DFT results

Formula & System & Functional & Remark & Energy barrier measured from the isolated adsorbed reactants [eV] \\
\hline
conversion of surface-bound cyclo[CCHCHCHCH] to cyclo[CCCHCHCH] by O adatoms, with OH* as co-product, on Ir(100) & - & rev-vdW-DF2 & this method missed its lab check & 1.04 \\
the reaction Rh(hfac)* + O* → Rh(CF3C(O)CC(CF3)O)* + OH* on Rh(100) & hfac: hexafluoroacetylacetonate & RPBE//rev-vdW-DF2 & a bond is so stretched that an adsorbate may be little more than its pieces; the barrier may be too low, as DFT didn't follow the whole path & 1.30 \\